{"formula": "Dy₂VAsO₈", "sg": "I4̄m2", "case": "1:1 superlattice", "xc": "PBEsol+U", "magnetization M [Bohr magnetons per atom]": 0.83}
{"formula": "Mg₄Co₂Zn₃Cd₃", "sg": "R3̄m", "case": "1:1 superlattice", "xc": "BLYP", "magnetization M [Bohr magnetons per atom]": 0.07}
{"formula": "CeSeBr", "sg": "P4/nmm", "xc": "r²SCAN", "magnetization M [Bohr magnetons per atom]": 0.33}
{"formula": "CrSCl", "case": "sheet", "xc": "r²SCAN+rVV10+SOC", "magnetization M [Bohr magnetons per atom]": 1.00}